Simulation summary

HSE06 at r2SCAN's lattice predicts that a defect pair of a substitutional Al impurity at the Si site and an O-site vacancy in α-quartz SiO₂ in P3₂21, #154 (defect charge +1, C1 point symmetry) has a mean Al–O distance (defect Al to 3 O neighbours) of 1.672 Å. optB88-vdW//r2SCAN+rVV10 gives bis(acetylacetonato)dioxomolybdenum adsorbed on a full inhibitor layer of acetic acid (bound by AcOH → C2H3O* + O* + ½ H2; 3.9 per nm²) on Mo(110) (clean surface) (supercell area of 1.54 nm²) (remark: not checked against measurements) an adsorption energy of the intact molecule, negative when bound of -2.74 eV. HSE06 ΔSCF on r2SCAN geometries predicts that a metal with a share of the trapped electrons at an O vacancy holding one H (charge -1; with two electrons trapped on metals) in low-density amorphous InGaZnO₄ (5.24 g/cm³) (remark: not checked against measurements; a learned potential made the glass; some sites may ionize in a larger cell; some sites include a lasting rearrangement of the glass; most sites are probably less stable than at charge +1) has a 1σ width of the In 3d core-level shift (CLS) distribution for the 23 sites where that species is In of 0.44 eV. DFT-LDA gives polar orthorhombic (Pca21) ZrO2 with Er on 6.25% of the cation sites and compensating vacancies on 1.56% of the O sites (stress-free, one quasi-random Zr30Er2O63 cell) a mean static relative permittivity at constant strain of 24.9, a clamped static relative permittivity along a (long axis) of 21.0, a κ along b (static, fixed strain) of 26.2 and an ε_33^S (static, polar axis c) of 27.5. harmonic transition-state theory on r2SCAN+rVV10//rev-vdW-DF2 gives the loss of O from cyclo[CH(O)CHCHCHCHCH](a) to yield C₆H₆(a) + O(a) on Ru(101̄1) (remark: the same calculation in rev-vdW-DF2 missed its lab check on barriers) a log10(k_1/s⁻¹), forward step, T = 200 °C of 7.9, a log10(k_1/s⁻¹), forward step, T = 300 °C of 8.9, a log10(k_1/s⁻¹), forward step, T = 400 °C of 9.5 and a log10 of the backward rate constant in site⁻¹ s⁻¹ at 300 °C and unit coverages of -2.4. scalar-relativistic LDA predicts that a two-atom system of uncharged H and Co in free space (collision: head-on, energy: CM frame, electronic state: lowest found) (remark: not checked against measurements) has a r_min(E = 1 eV) of 0.978 Å, a r_min(E = 3 eV) of 0.912 Å, a r_min(E = 10 eV) of 0.772 Å, a r_min(E = 30 eV) of 0.603 Å, a r_min(E = 100 eV) of 0.4215 Å and a r_min(E = 300 eV) of 0.2814 Å. r2SCAN+rVV10 gives the etch step (*Ge)3GeH + H2O(g) + H2O(g) → (*Ge)3Ge(OH) + H2(g) + H2O(g) (H2O replacing H, with a second H2O as the proton's relay) on hydrogen-terminated germanium (111) with one Ge-H bond per top-layer atom (in-plane cell area of 1.25 nm²) (remark: this method missed its lab check on barriers) an E_a (from the adsorbed state) of 1.55 eV, a saddle-point energy relative to the separated-reactant asymptote of 1.02 eV, an E_a,rev (from adsorbed products) of 1.43 eV and a max(E_later − E_earlier) over all pairs of states on the reaction pathway, desorption included of 1.55 eV. rev-vdW-DF2 gives the SiCl* adlayer on Si–Ti-terminated C54-TiSi₂(131) (cell axes a < b < c) (A = 1.11 nm²) (remark: at best metastable in rev-vdW-DF2) a work function at a coverage of 0.9 per nm² of 4.71 eV, an average net Bader charge on each adsorbate at 0.9 nm^-2 of -0.42 e, a work function at a coverage of 10.9 per nm² of 5.55 eV and an average net Bader charge on each adsorbate at 10.9 nm^-2 of -0.15 e. HSE06 on r2SCAN geometries gives an O atom (bonded to 1 In, 1 Ga and 2 Zn at 1.84 to 2.21 Å) in amorphous oxide with a metal composition of In:Ga:Zn = 5:1:6 (non-defective cell, melt-quench realization 2) (remark: such values missed their lab check; a learned potential made the glass) a ¹⁷O C_Q of -3.04 MHz. r2SCAN with semicore states predicts that an O atom (bonded to 3 In and 1 Ga at 1.92 to 2.35 Å) in amorphous oxide with a metal composition of In:Ga:Zn = 4:1:1 (non-defective cell, melt-quench realization 4) (remark: such values missed their lab check; a learned potential made the glass; the sign means little, as η is near 1) has a ¹⁷O C_Q of 3.22 MHz. HISS predicts that oxygen vacancy with 2 incorporated hydrogen atoms near the interface of amorphous HfO₂ on amorphous InGaZnO₄ (in the amorphous InGaZnO₄, 6.3 Å away from interface 1) (remark: one site in one model; shallow levels aren't counted; the passivant doesn't stay bonded at the defect; a nearby site is lower; a lower state of another sort isn't counted; includes a wider rearrangement of the stack) has an energetically favored charge state with the Fermi level at the top of the valence band of amorphous InGaZnO₄ of 4 e and a stable charge state with the Fermi level at the conduction band minimum of a-InGaZnO₄ of 2 e. transition-state theory on rev-vdW-DF2//r2SCAN+rVV10 (no better than guessing on published processes) predicts that the initial uptake of (2,4-dimethylpentadienyl)(ethylcyclopentadienyl)ruthenium after the inhibitor (dimethylamino)trimethylsilane (100 Pa; a full layer wherever it stays) on bare Ru(0001) vs. a-SiO₂ (4.1 OH/nm²) (precursor supplied at 10 Pa) (remark: this method missed its lab check on sticking probabilities; first steps on ideal surfaces, not a film's selectivity; one patch of a glass that a learned potential made; the slab has a lower form; this approach missed its lab check on selectivity; uptake on Ru(0001) may be too high; uptake on SiO2 is rough) has a log10 of the Ru(0001)/SiO₂ uptake rate ratio at 150 °C of 22.3 and a log10 of the Ru(0001)/SiO₂ uptake rate ratio at 250 °C of 18.2. HSE gives a Si dangling bond (backed by two Si and one Ge, a model of the Pb1 centre) with added OH near the interface of SiO2 on Si0.75Ge0.25(001) strained to Si (1.0 Å into the Si0.75Ge0.25 from interface 1) (remark: one site in one model) a net spin magnetic moment in charge state 0 of 0.00 μB. r²SCAN predicts that the Σ5 (430)/(100)[001] asymmetric tilt grain boundary in CsCl-type IrAl has a minimum Al-Al distance of 2.60 Å, a minimum Al-Ir distance of 2.43 Å and a minimum Ir-Ir distance of 2.62 Å. r2SCAN+rVV10 predicts that H2O adsorbed on a full inhibitor layer of hexamethyldisilazane (bound by SiMe3(NHSiMe3) + H* → SiC3H9* + SiC3H11N; 2.5 per nm²) on amorphous HfO₂ with 6.7 OH/nm² (supercell area of 1.19 nm²) (remark: this method missed its lab check on layers' densities and losses; one patch of a glass that a learned potential made) has an adsorption energy of the intact molecule, negative when bound of -1.01 eV. PBE0-D3(BJ)//ωB97X-D3(BJ) predicts that the gas-phase dissociative ionization e⁻ + ZrCl2(OMe)2 → ZrCl(OMe)2⁺ + Cl + 2 e⁻ (remark: not checked against measurements) has a minimum energy thermochemically required for the reaction at 0 K of 11.51 eV.